First-principles data

- adsorbed NH<sub>3</sub> + adsorbed F → adsorbed NH<sub>2</sub> + adsorbed HF on Al-terminated θ-CuAl<sub>2</sub>(001): harmonic transition-state theory on RPBE//rev-vdW-DF2 log10 of the forward reaction rate per site in s⁻¹ at unit coverages and 200 °C -5.8, log10 of the forward reaction rate per site in s⁻¹ at unit coverages and 300 °C -2.7, log10 of the forward reaction rate per site in s⁻¹ at unit coverages and 400 °C -0.5, common logarithm of the rate constant of the back reaction in s⁻¹ per site, at 300 °C and unit coverages 8.0
- reaction Mo(N(CH3)2)* → Mo(CH3NCH2)* + H* on Mo(321): harmonic transition-state theory on optB88-vdW//rev-vdW-DF2 (remark: the same calculation in rev-vdW-DF2 missed its lab check on barriers) base-10 logarithm of the forward reaction rate constant in s⁻¹ at 200 °C 8.7, base-10 logarithm of the forward reaction rate constant in s⁻¹ at 300 °C 9.4, base-10 logarithm of the forward reaction rate constant in s⁻¹ at 400 °C 9.8, common logarithm of the rate constant of the back reaction in s⁻¹ per site, at 300 °C and unit coverages 2.7
- SiHCl<sub>3</sub>* → SiCl<sub>3</sub>* + H* on Ru(0001): harmonic transition-state theory on RPBE//rev-vdW-DF2 (remark: it probably has a faster way to split; the saddle is mainly another motion than the bond's breaking; the reactant is unbound in this method, so this means little) base-10 logarithm of the forward reaction rate constant in s⁻¹ at 200 °C 13.0, base-10 logarithm of the forward reaction rate constant in s⁻¹ at 300 °C 13.1, base-10 logarithm of the forward reaction rate constant in s⁻¹ at 400 °C 13.1
- reaction H2* + Br* → HBr* + H* on Si-terminated C54-TiSi2(111): harmonic transition-state theory on RPBE//rev-vdW-DF2 (remark: DFT didn't follow the whole path) log10 of the forward reaction rate per site in s⁻¹ at unit coverages and 200 °C 0.0, log10 of the forward reaction rate per site in s⁻¹ at unit coverages and 300 °C 1.6, log10 of the forward reaction rate per site in s⁻¹ at unit coverages and 400 °C 2.7, common logarithm of the rate constant of the back reaction in s⁻¹ per site, at 300 °C and unit coverages 10.6
- the reaction cyclo[CH2CH2CH2CH2CH2]* → cyclo[CH2CH2CH2CH2CH]* + H* on Ir(211): harmonic transition-state theory on rev-vdW-DF2 (remark: this method missed its lab check on barriers) base-10 logarithm of the forward reaction rate constant in s⁻¹ at 200 °C 9.6, base-10 logarithm of the forward reaction rate constant in s⁻¹ at 300 °C 10.0, base-10 logarithm of the forward reaction rate constant in s⁻¹ at 400 °C 10.2, common logarithm of the rate constant of the back reaction in s⁻¹ per site, at 300 °C and unit coverages 3.3, reactive sticking coefficient at 300 °C (log10) -0.1
- the reaction Si3H8* → SiH3SiH2SiH2* + H* on Si-terminated tetragonal MoSi2(112) precovered with 12.1 O per nm², 1.24 nm² cell: harmonic transition-state theory on optB88-vdW//rev-vdW-DF2 (remark: the same calculation in rev-vdW-DF2 missed its lab check on clean surfaces' barriers; the surface itself rearranges; the layer has a lower arrangement that the search missed; may include a further rebuilding of the surface; the saddle is mainly another motion than the bond's breaking) base-10 logarithm of the forward reaction rate constant in s⁻¹ at 200 °C 2.4, base-10 logarithm of the forward reaction rate constant in s⁻¹ at 300 °C 4.1, base-10 logarithm of the forward reaction rate constant in s⁻¹ at 400 °C 5.2, common logarithm of the rate constant of the back reaction in s⁻¹ per site, at 300 °C and unit coverages 3.9
- CH<sub>3</sub>Cl* → CH<sub>3</sub>* + Cl* on Rh(111): harmonic transition-state theory on r²SCAN+rVV10//rev-vdW-DF2 (remark: the same calculation in rev-vdW-DF2 missed its lab check on barriers; the slab's lower magnetic state isn't used) base-10 logarithm of the forward reaction rate constant in s⁻¹ at 200 °C 4.9, base-10 logarithm of the forward reaction rate constant in s⁻¹ at 300 °C 6.4, base-10 logarithm of the forward reaction rate constant in s⁻¹ at 400 °C 7.4, common logarithm of the rate constant of the back reaction in s⁻¹ per site, at 300 °C and unit coverages -6.6, reactive sticking coefficient at 300 °C (log10) -2.4
- the reaction (Cp)* → cyclo[CCHCHCHCH]* + H* on Si-terminated CoSi2(111): harmonic transition-state theory on optB88-vdW//rev-vdW-DF2 (remark: the same calculation in rev-vdW-DF2 missed its lab check on barriers) base-10 logarithm of the forward reaction rate constant in s⁻¹ at 200 °C 6.3, base-10 logarithm of the forward reaction rate constant in s⁻¹ at 300 °C 7.7, base-10 logarithm of the forward reaction rate constant in s⁻¹ at 400 °C 8.6, common logarithm of the rate constant of the back reaction in s⁻¹ per site, at 300 °C and unit coverages 5.3
- surface reaction Ti(N(CH<sub>3</sub>)<sub>2</sub>)2Cl<sub>2</sub>(ads) + AlI<sub>2</sub>(ads) → Ti(N(CH<sub>3</sub>)<sub>2</sub>)2Cl(ads) + AlClI<sub>2</sub>(ads) on aluminum-terminated Al<sub>3</sub>Ti(110): harmonic transition-state theory on optB88-vdW//rev-vdW-DF2 (remark: the same calculation in rev-vdW-DF2 missed its lab check on barriers; further bonds break past the saddle) log10 of the forward reaction rate per site in s⁻¹ at unit coverages and 200 °C 7.4, log10 of the forward reaction rate per site in s⁻¹ at unit coverages and 300 °C 8.4, log10 of the forward reaction rate per site in s⁻¹ at unit coverages and 400 °C 9.1, common logarithm of the rate constant of the back reaction in s⁻¹ per site, at 300 °C and unit coverages 7.0